First-principles data

formula  symmetry  theory  remark  E_f [eV/atom]
half-Heusler MgNiSb  F-43m  r²SCAN+rVV10  -  -0.4
SiPtO4  I41md  DFT-LDA  -  -1.9
tetragonal Na2CdPbO4  No. 121  DFT-LDA  -  -1.4
CaCdF4  I41/amd  SevenNet-0 (machine-learned potential)  -  -3.0
BaPbSO6  P312  GGA-PBEsol  -  -1.5
trigonal Fe2AlSi2  No. 164  optB86b-vdW  -  -0.3
Cs3NaSe  Pm-3m  r²SCAN  -  -0.7
BAl3N2As2  P3m1  DFT-LDA  -  -0.1
CsKTe  P42/mmc  MACE-MPA-0 (machine-learned potential)  -  -1.0
monoclinic Be4TeS3  No. 6  MACE-MPA-0+D3(BJ) (machine-learned potential)  -  -0.8
tetragonal CsRb3Te2  No. 115  DFT-LDA  -  -1.0
rhombohedral As3AlN4  No. 160  GGA-PBEsol  -  0.2
Cd3Zn3S2Se4  P3m1  r²SCAN  -  -0.8
hexagonal Mo2InC  No. 187  SCAN  -  0.1
orthorhombic Zn2HgTe3  No. 24  GGA-PBEsol  -  -0.2
tetragonal Cd2SnGeAs4  No. 82  DFT-LDA  doubtful: it includes the strain energy of another functional's geometry  -0.1
Mo2GaC MAX phase  No. 194  TPSS  -  -0.2
trigonal Au2CuAl3  No. 164  HSE  -  -0.2
CsK2Bi  Immm  DFT-LDA  -  -0.6
Cd4Hg2SSe5  P3m1  PET-OMat-S (machine-learned potential)  -  -0.5
trigonal Hg2Zn4SeTe5  No. 156  SOGGA  -  -0.3
rhombohedral ScBN2  No. 160  optB88-vdW  -  -0.9
hexagonal HfTiP  No. 189  GGA-PBEsol  -  -1.2
cubic ZrNH  No. 216  r²SCAN  -  -1.3
hexagonal TiAlGe  No. 189  DFT-LDA  doubtful: it includes the strain energy of another functional's geometry  -0.4
monoclinic Ga2AlTe3  No. 12  DFT-LDA  doubtful: it includes the strain energy of another functional's geometry  -0.3
orthorhombic Pb2Sn2SeS2Te  No. 47  HSE  -  -0.4
orthorhombic Ba2Cd2Au4LiZn  No. 21  HSE  -  -0.5
trigonal Cd2Zn4S3Te3  No. 156  SG4  -  -0.4
tetragonal Cu2CdGeTe4  No. 121  PET-OMat-S+D3(BJ) (machine-learned potential)  -  -0.1
Sc3SbS3  Cm  r²SCAN  -  -1.5
trigonal SnGeSi4  No. 156  DFT-LDA  doubtful: it includes the strain energy of another functional's geometry  0.1